At the r2SCAN level, K(i) in α-quartz GeO2 shows a QTAIM charge of the K atom with the defect in the +1 charge state of 0.83 e.